Simulation summary

We ran DFT-HSE06 on Al replacing Si (Al_Si) in 4H-silicon carbide [P63mc, #186] (4H polytype, charge 0, spin 1/2, on the hexagonal site of Si, about C1 symmetry, nucleus: C with 4 Si at 1.89 to 1.90 Å, 6.25 Å from the atom with the most spin) (remark: the cell is far too small for this state; sensitive to the k-mesh; rough, as it's sensitive to the k-mesh) and found that its principal ¹³C hyperfine coupling constant of smallest magnitude is -1.80 MHz, its A(¹³C) principal value (second largest in magnitude) is -1.83 MHz, its largest-magnitude principal value of the ¹³C hyperfine tensor is 14.8 MHz and its core-polarization contribution to the ¹³C isotropic hyperfine coupling constant is -6.40 MHz.
We ran DFT-HSE06 on a Ge–C defect pair (Ge_C–C_i) in cubic diamond (carbon) (charge +1, spin 1/2, about C1 symmetry, nucleus: C with 3 C at 1.39 to 1.50 Å and 1 Ge at 1.82 Å, 2.13 Å from the atom with the most spin) and found that its principal ¹³C hyperfine coupling constant of smallest magnitude is 70.0 MHz, its A(¹³C) principal value (second largest in magnitude) is 74.2 MHz, its largest-magnitude principal value of the ¹³C hyperfine tensor is 102 MHz and its core-polarization contribution to the ¹³C isotropic hyperfine coupling constant is -8.58 MHz.